a-InGaZnO4 model prepared by cooling at 3 K/ps, O atom (bonded to 1 In, 1 Ga and 1 Zn; 2.67 Å from the defect) at interstitial H (charge +1; as a hydroxyl; nearest metals Zn at 2.3 Å, Ga at 2.4 Å, In at 2.5 Å, In at 2.8 Å and Zn at 3.0 Å) by LAK on r²SCAN geometries (remark: such values missed their lab check; a learned potential made the glass; includes a lasting rearrangement of the glass; the sign means little, as η is near 1) → ¹⁷O C_Q -3.53 MHz